Simulation summary

Q: What does r2SCAN+rVV10 give for H2 adsorbed on methylated amorphous SiO2 (a model of SiOCH), with 2.8 Si-CH3 and 1.4 OH per nm², carrying the product of O-H* + Ru(PhEt)(Et-chd) → O-Ru(PhEt)(Et-chd·H)* (1.45 nm² supercell) (remark: not checked against measurements; one patch of a glass that a learned potential made; the slab may have a lower form)?
A: The molecular adsorption energy (negative if bound) is -0.05 eV.

Task: estimate the optB88-vdW//r2SCAN+rVV10 result for MoCl5 adsorbed on a full inhibitor layer of acetic acid (bound by AcOH → C2H3O2* + ½ H2; 7.6 per nm²), less one molecule per cell, on clean ruthenium (0001) surface (1.57 nm² supercell) (remark: not checked against measurements; the adsorbed precursor is ionized, so this holds only at about one per cell).
Answer: molecular adsorption energy (negative if bound) -1.73 eV